DFT results

Ca4TeSeF4 (Cmmm) by mTASK (remark: doubtful) → electron effective mass 1.71 electron masses